First-principles data

NH–TiSi2(131) adsorption system (Strukturbericht C54 substrate, Si/Ti termination, Miller indices in the a < b < c setting); rev-vdW-DF2; shortest adsorbate-to-substrate N–Si bond distance: 1.77 angstrom; shortest adsorbate-to-substrate N–Ti bond distance: 2.11 angstrom; adsorbate N–H bond length: 1.02 angstrom
tmeda adsorbed on Si-terminated CoSi2(111) precovered with 16.1 Si per nm², 1.12 nm² cell, tmeda: tetramethylethylenediamine; rev-vdW-DF2; shortest adsorbate-to-substrate N–Si bond distance: 2.10 angstrom; max. C-N bond length (adsorbate): 1.50 angstrom; d(C–C) in the adsorbate: 1.52 angstrom
SiFN(CH3)2 adsorbed on Ni/Si-terminated NiSi(111); rev-vdW-DF2 (remark: the surface itself rearranges); shortest adsorbate-to-substrate N–Si bond distance: 1.94 angstrom; shortest bond between an Si atom of the adsorbate and an Si atom of the surface: 2.37 angstrom; shortest adsorbate-to-substrate Si–Ni bond distance: 2.43 angstrom; max. C-N bond length (adsorbate): 1.50 angstrom; adsorbate N–Si bond length: 1.96 angstrom; adsorbate Si–F bond length: 1.64 angstrom
SiCl2N(CH3)2 adsorbed on the Si-terminated NbSi2(10-12) surface; rev-vdW-DF2; shortest adsorbate-to-substrate N–Si bond distance: 1.94 angstrom; shortest adsorbate-to-substrate Si–Nb bond distance: 2.62 angstrom; shortest bond between an Si atom of the adsorbate and an Si atom of the surface: 2.67 angstrom; adsorbate C–N bond length: 1.49 angstrom; adsorbate N–Si bond length: 1.94 angstrom; max. Si-Cl bond length (adsorbate): 2.11 angstrom
NO(ads) on (Co,Si)-terminated CoSi(100) (Si precoverage = 15.4 atoms/nm²), 1.17 nm² cell; rev-vdW-DF2 (remark: the surface itself rearranges); shortest adsorbate-to-substrate N–Si bond distance: 1.75 angstrom; shortest adsorbate-to-substrate O–Si bond distance: 1.70 angstrom; adsorbate N–O bond length: 1.46 angstrom